Computed values

1. AgAt (Fm-3m), type: zinc blende: the RPA on a second structure type (on r2SCAN's orbitals) relative energy of the zinc-blende form by the RPA 8 meV per atom, absolute RPA energy difference from the zinc-blende form 8 meV per atom